| Formula | Case | Functional | Remark | Mean static electronic polarizability [Å³] |
|---|---|---|---|---|
| gaseous Cu(acac)(N2) | name: (acetylacetonato)(dinitrogen)copper | ωB97M-V without VV10//ωB97X-D3(BJ) | not checked against measurements | 16.4 |
| gaseous GaH3(NH3) | name: amminetrihydridogallium | ωB97M-V without VV10//ωB97X-D3(BJ) | not checked against measurements | 7.10 |
| gaseous GaMe(OH)2 | name: dihydroxo(methyl)gallium | ωB97M-V without VV10//ωB97X-D3(BJ) | not checked against measurements | 7.25 |
| gaseous PHMe2 | name: dimethylphosphine | ωB97M-V without VV10//ωB97X-D3(BJ) | not checked against measurements | 8.20 |
| gaseous Rh(CO)(PMe3) | name: carbonyl(trimethylphosphine)rhodium | ωB97M-V without VV10//ωB97X-D3(BJ) | not checked against measurements | 18.9 |
| gaseous AsS | name: arsenic monosulfide | ωB97M-V without VV10//ωB97X-D3(BJ) | not checked against measurements | 7.63 |
| gaseous PdCl2(PMe3) | name: dichloro(trimethylphosphine)palladium | ωB97M-V without VV10//ωB97X-D3(BJ) | not checked against measurements | 18.8 |
| gaseous In(allyl)Me | name: (allyl)(methyl)indium | ωB97M-V without VV10//ωB97X-D3(BJ) | not checked against measurements | 15.9 |
| gaseous SO2(OH) | name: hydroxodioxosulfur | ωB97M-V without VV10//ωB97X-D3(BJ) | not checked against measurements | 4.92 |
| gaseous GaFBr | name: bromofluorogallium | ωB97M-V without VV10//ωB97X-D3(BJ) | not checked against measurements | 7.98 |
| gaseous Cu(OMe)2 | name: dimethoxocopper | ωB97M-V without VV10//ωB97X-D3(BJ) | not checked against measurements | 12.9 |
| gaseous Sb(SiH3)3 | name: tris(silyl)antimony | ωB97M-V without VV10//ωB97X-D3(BJ) | not checked against measurements | 20.2 |